Simulation summary

rev-vdW-DF2 gives a single As adatom on bare InAs(110) (remark: not checked against measurements) an adsorption energy from the free atom (negative if bound) of -2.059 eV.